First-principles data

| crystal | symmetry | case | method | e²qQ/h for ¹⁷O [MHz] | Voronoi spin population of the atom [electrons] |
|---|---|---|---|---|---|
| monoclinic HfO₂ | P2₁/c, No. 14 | complex of an oxygen-site vacancy and a niobium dopant on a hafnium site (V_O–Nb_Hf), charge +2, spin 1/2, on the O site with 3 Hf at a mean 2.08 Å, about C1 symmetry, nucleus: O with 1 Nb at 2.07 Å and 3 Hf at 2.17 to 2.36 Å, 2.07 Å from the atom with the most spin | r2SCAN on HSE06 geometries | -1.61 | 0.071 |